DFT results

VTaN$_{2}$ (P-6m2) | PET-OMat-S (machine-learned potential) | frequency of the lowest Γ-point optical mode (negative values denote imaginary frequencies) 213.9 cm⁻¹
Ge$_{2}$Si (I-4m2) | PBEsol | frequency of the lowest Γ-point optical mode (negative values denote imaginary frequencies) 78.13 cm⁻¹
PbGeSi$_{2}$O$_{8}$ (C2) | SevenNet-0 (machine-learned potential) (remark: without LO-TO splitting) | top zone-centre optical mode 1017 cm⁻¹
breithauptite (nickel monoantimonide) (P6$_{3}$/mmc) | PW91 (remark: doubtful: it includes the strain energy of another functional's geometry) | formation enthalpy -0.25 eV/atom [measured: formation enthalpy -66.2 kJ/mol (γ)]
Na2MgSe2 (Ibam) | mBJ | theoretical minimum direct band gap 3.988 eV
BAs (boron monoarsenide) (P-6m2) | LDA | electron effective mass m* 0.33 m_e
Co2Si (Fm-3m), spins alternating (111) planes | r²SCAN | net spin moment 0.00 μB/atom
CrMo$_{5}$Zr$_{2}$N$_{8}$ (P2/m) | LDA (remark: doubtful: it includes the strain energy of another functional's geometry) | formation enthalpy -1.06 eV/atom
GaAl3As4 (P-3m1), -1.2% biaxial strain in the (11-20) plane | RPBE | N(E) within ~0.2 eV of E$_{F}$ 0.283 states/eV per atom
In$_{2}$B$_{3}$N$_{3}$Sb$_{2}$ (Cm), at 5 GPa | PBE | volume 16.0 A^3/atom
Sb2TaNbTe8, sheet | PBEsol | theoretical bandgap energy 0.00 eV
Cl2NbP2W (P-6m2) | PBE+D3(BJ) | formation enthalpy -0.08 eV/atom